Computed values

## Al1 Nb1 O4 (I41md, #109), applied [001]–[100] shear of +1.5%
HSE06 results
average nearest-neighbour interatomic distance: 1.887 Å
shortest center-to-vertex distance in the Nb coordination polyhedron: 1.901 Å
maximum distance from Nb to its first-shell neighbors: 2.073 Å